DFT results

PBEsol ΔSCF on r2SCAN+rVV10 geometries gives a surface Ru atom (bonded to 6 Al and 4 Ru, and to Si of the adsorbate; level with the adsorbate-free surface's top heavy atom) beside intact adsorbed Si(OEt)4 on clean RuAl(110) surface (surface coverage 1.00 nm⁻²) (remark: its lab check passed, but had no case like this; at best metastable, as a reacted form is lower) a Ru 3d5/2 CLS relative to the substrate component of 0.04 eV.